Cu2CdGeSe4 (P1)
functional: r2SCAN
volume: 23.2 Å³ per atom

MgZrAg (P4/nmm, no. 129)
functional: r2SCAN
volume: 20.4 Å³ per atom